Crystal, Space group, Method, Remark, Result
Bi₃LaO₄Br₄, Amm2, r²SCAN with spin–orbit coupling, -, spin splitting of the valence band 37 meV; valence-band spin-splitting coefficient α 0.29 eV Å; energy separation of the spin-split conduction bands 34 meV; spin-splitting coefficient αCB 0.66 eV Å
Al₈Cu₄YSi, I4/mmm, DFT (r2SCAN), -, E_form -0.35 eV/atom
CaYMgIn, F-43m, DFT (r2SCAN), -, absorption cross section per unit volume of a small sphere in water from 400 to 700 nm 17 μm²/μm³; absorption cross section per unit volume of a small sphere in water from 700 to 1350 nm 6.6 μm²/μm³
312 MAX phase SnTi₃C₂, -, DFT (r2SCAN), "metallic, and in good metals electrons carry most of the heat", "κe (Wiedemann–Franz, 300 K) 47 W/m·K; ratio of bulk to shear moduli (K/G) 1.39; longitudinal sound velocity vL 7.48 km s⁻¹; transverse elastic wave velocity vt 4.54 km s⁻¹; mean sound velocity vm 5.01 km s⁻¹; characteristic Debye temperature Θ 631 K; minimum phonon thermal conductivity 1.6 W/m·K"
BaCaMg10, Pmmm, DFT (r2SCAN), -, R(450 nm) 74 %; R(550 nm) 75 %; R(633 nm) 75 %; R(650 nm) 76 %
Sn₃Ag₂YSe₆, C2/m, r²SCAN+rVV10, -, Ag-site Vzz -1.24 ×10²¹ V/m²; asymmetry parameter η of the Ag EFG tensor 0.47; Y-site Vzz 1.72 ×10²¹ V/m²; asymmetry parameter η of the Y EFG tensor 0.49
Sc2Co3Ge, P63/mmc, DFT (r2SCAN), -, volume per atom 14.4 Å^3/atom
Co2P, Pm, DFT (r2SCAN), -, fractional change in magnetic moment per fractional change in volume 1.24; hydrostatic bulk modulus 222 GPa
C₁₀H₁₂Cl₄CoN₂, P-1, r²SCAN+rVV10, -, N 2p orbital occupancy per atom 2.8; centre of gravity of the occupied N 2p states with respect to the top of the valence band -7.27 eV; H 1s orbital occupancy per atom 0.6; centre of gravity of the occupied H 1s states with respect to the top of the valence band -6.97 eV; Co 3d orbital occupancy per atom 7.3; centre of gravity of the occupied Co 3d states with respect to the top of the valence band -2.09 eV
In₃NiMg, P2₁/m, DFT (r2SCAN), -, electronic density of states at the Fermi level N(EF) 0.34 per eV per atom
Pt₉Pd₂Nb, P4/mmm, DFT (r2SCAN), -, interband imaginary permittivity ε″ at 0.5 eV 164; interband imaginary permittivity ε″ at 0.75 eV 98; interband imaginary permittivity ε″ at 1 eV 69; interband imaginary permittivity ε″ at 1.25 eV 51; interband imaginary permittivity ε″ at 1.5 eV 43; interband imaginary permittivity ε″ at 2 eV 27
Li3LaY2Te6, C2/m, r²SCAN+rVV10, -, volume per atom 29.4 Å^3/atom
CeBa₂K₃O₆, C2/m, hybrid DFT (HSE06), -, calculated band gap Eg 0.40 eV
Ga₂ZnSe₂S₂, C2, hybrid DFT (HSE06), -, calculated band gap Eg 2.85 eV
Y₂YbTe₃, P-3m1, hybrid DFT (HSE06), -, calculated Eg (with SOC) 0.00 eV
Ga13Al3, P1, DFT (r2SCAN), -, ρλ product along the least favorable axis 10.1 ×10⁻¹⁶ Ω m²
AlPt₂LaSi, P4/nmm, DFT (r2SCAN), -, DOS at EF with SOC 0.59 per eV per atom; cohesive energy Ec including the spin-orbit interaction 5.67 eV/atom
CuNi₄Y₂P₃, P-4m2, DFT (r2SCAN), -, interband imaginary permittivity ε″ at 3 eV 11; interband imaginary permittivity ε″ at 5 eV 8.9
Ta₃Sb, P4/mmm, DFT (r2SCAN), -, Sb-site Vzz 4.62 ×10²¹ V/m²; asymmetry parameter η of the Sb EFG tensor 0.00; Sb NQCC (absolute value) 60.6 MHz; highest Sb NQR frequency 18.2 MHz
MnV₃Ta₂, R-3m, DFT (r2SCAN), -, DOS at EF with SOC 0.40 per eV per atom; cohesive energy Ec including the spin-orbit interaction 5.55 eV/atom
UHoSe₄, C2/m, r²SCAN+rVV10, -, E_form -1.63 eV/atom
Al₃Ag₂Ba₂, C2/m, DFT (r2SCAN), -, Ba 5p orbital occupancy per atom 6.0; occupied Ba 5p band centre relative to EF -14.06 eV; Ag 4d orbital occupancy per atom 9.8; occupied Ag 4d band centre relative to EF -5.24 eV; Al 3p orbital occupancy per atom 2.8; occupied Al 3p band centre relative to EF -2.22 eV
Ga₃Ir₂Y₂, C2/m, DFT (r2SCAN), -, real permittivity ε′ at 633 nm 0.47; imaginary part of the dielectric function at 633 nm 14
AlCa₂SbO₆, P2₁/c, hybrid DFT (HSE06), -, calculated band gap Eg 5.14 eV
Zn₄Pt₂La₃, C2/m, DFT (r2SCAN), -, elastic constant C44 17.6 GPa; elastic constant C55 22.2 GPa; elastic constant C66 17.2 GPa; elastic constant C15 -10.5 GPa; elastic constant C25 -12.5 GPa; elastic constant C35 -11.2 GPa
Ir2VGa, P4/mmm, DFT (r2SCAN), -, electronic density of states at the Fermi level N(EF) 0.39 per eV per atom
Mg2RhGeSi, C2/m, DFT (r2SCAN), -, unscreened Drude plasma frequency ħω_p 4.01 eV; lowest principal unscreened plasma frequency 2.96 eV; lowest plasmon energy 16.80 eV; percentage of solar radiation absorbed by an opaque slab 45 %; visible transmittance T_vis at a film thickness of 10 nm 32 %; hyperbolic bandwidth 0.00 eV
C₁₃H₁₄O₂, P2₁, hybrid DFT (HSE06), -, calculated band gap Eg 3.73 eV
PuK₂CsCl₆, R3, r²SCAN+U, -, mean net atomic charge of Cs from Bader analysis 0.88 e; mean net atomic charge of K from Bader analysis 0.87 e; mean net atomic charge of Pu from Bader analysis 2.07 e; mean net atomic charge of Cl from Bader analysis -0.78 e
CuZrHf₂, P4/mmm, DFT (r2SCAN), -, plasma energy ħω_p 3.05 eV; rms electron group velocity at EF 3.39 ×10⁵ m/s; ρ0λ product 19.1 ×10⁻¹⁶ Ω m²; minimum plasma energy ħω_p 2.03 eV; maximum plasma frequency 3.45 eV; product of resistivity and electron mean free path along the most favourable axis 15.1 ×10⁻¹⁶ Ω m²
CrYbPoO₆, P-31c, DFT (r2SCAN), -, E_form -1.99 eV/atom
NbLi₆CsO₆, R-3m, DFT (r2SCAN), -, mean Cs Bader volume 26.8 Å3; mean Li Bader volume 2.9 Å3; mean Nb Bader volume 9.1 Å3; mean O Bader volume 15.6 Å3